Simulation summary

We ran rev-vdW-DF2 on ScNiSi [P-62m, hexagonal] (keeping the ScNiAl lattice) and found that its mean density of states in a window of roughly ±0.2 eV centred on EF is 0.410 states/eV per atom.
We ran r2SCAN on WRu2Ni [P4/mmm] (-2% uniaxial strain along [001]) and found that its mean density of states in a window of roughly ±0.2 eV centred on EF is 0.513 states/eV per atom, its average Fermi velocity is 5.071 10⁵ m/s, its ΔE vs. the undeformed cell is 3.803 meV/atom and its stress along the uniaxial loading direction (positive for tension) is -4.672 GPa.